Crystal  Case  Functional  Remark  C 1s XPS peak position on a binding-energy scale zeroed at the adsorbate-free surface's vacuum level and calibrated with one measured line [eV]
dried amorphous SiO2 surface with strained, exposed Si and a free OH density of 1.4 nm⁻²  C atom (bonded to 2 O and C) of intact adsorbed EtCOOH, adsorbate coverage of 0.69 per nm²  r²SCAN ΔSCF on r²SCAN+rVV10 geometries  its lab check passed, but had no case like this; one small patch, and a learned potential made the glass; the surface is metastable, as it has a lower form; at best metastable, as a reacted form is lower; less sure, as electrons probably drifted into a level that the hole pulls down  295.83